Computed values

- gas-phase ligand exchange Co(Me-amd)2 + SiH2Cl2 → Co(Me-amd)Cl + SiH2ClN(C(CH3)(NCH3))(CH3), Me-amd: N,N'-dimethylacetamidinate: ωB97X-D3(BJ) transition-state entropy at 298 K and 1 bar (relative to the separated reactants, quartet path, step 2 of 2) -201.6 J/(mol K), zero-point contribution to the transition-state enthalpy (relative to the separated reactants, quartet path, step 2 of 2) 11.0 kJ/mol
- gas-phase ligand exchange via proton transfer TaI5 + HN(CH3)2 → Ta(N(CH3)2)I4 + HI: ωB97X-D3(BJ) entropy of the singlet transition state for step 2 of 2 relative to the separated reactants at 298 K and 1 bar -169.9 J/(mol K), ZPE correction to the TS enthalpy relative to the isolated reactants (singlet surface, step 2 of 2) -11.4 kJ mol⁻¹
- PtF6 + SiH2I2 → PtF5I + SiH2FI (gas-phase ligand exchange): ωB97X-D3(BJ) transition-state entropy at 298 K and 1 bar relative to the separated reactants, triplet path, step 2 of 2 -138.7 J/(mol K), ZPVE correction to ΔH‡ (triplet path, step 2 of 2, separated-reactant reference) -0.7 kJ mol⁻¹
- VOCl3 + Al(C2H5)3 → VO(C2H5)Cl2 + Al(C2H5)2Cl (gas-phase ligand exchange): ωB97X-D3(BJ) entropy of the singlet transition state for step 1 of 2 relative to the separated reactants at 298 K and 1 bar -193.6 J/(mol K), ZPE correction to the TS enthalpy relative to the isolated reactants (singlet surface, step 1 of 2) 5.6 kJ mol⁻¹
- gas-phase ligand exchange Mo((CH3)3CN)2(N(CH3)2)2 + AlH3 → MoH((CH3)3CN)2(N(CH3)2) + AlH2(N(CH3)2): ωB97X-D3(BJ) (ωB97X-V for some structures) entropy of the singlet transition state for step 2 of 2 relative to the separated reactants at 298 K and 1 bar -202.7 J/(mol K), ZPE correction to the TS enthalpy relative to the isolated reactants (singlet surface, step 2 of 2) 12.3 kJ mol⁻¹
- the gas-phase ligand exchange Ti(N(CH3)2)2Cl2 + SiH2Cl2 → Ti(N(CH3)2)Cl3 + SiH2ClN(CH3)2: ωB97X-D3(BJ) entropy of the singlet transition state for step 2 of 2 relative to the separated reactants at 298 K and 1 bar -223.1 J/(mol K), ZPE correction to the TS enthalpy relative to the isolated reactants (singlet surface, step 2 of 2) 11.4 kJ mol⁻¹
- gas-phase protolysis Pt(MeCp)(CH3)Cl2 + HCl → Pt(MeCp)Cl3 + CH4: ωB97X-D3(BJ) entropy of the singlet transition state for step 1 of 2 relative to the separated reactants at 298 K and 1 bar -148.9 J/(mol K), ZPE correction to the TS enthalpy relative to the isolated reactants (singlet surface, step 1 of 2) 2.0 kJ mol⁻¹